Calculated properties

With r2SCAN+rVV10, we obtain for monoclinic Cd2HgS3 (Cc, No. 9) (at 300 K) a lattice thermal conductivity (κl) along [100] of 1.0 W/m·K, a b-direction phonon thermal conductivity kph of 0.79 W/m·K and a c-axis phonon thermal conductivity kph of 1.0 W/m·K.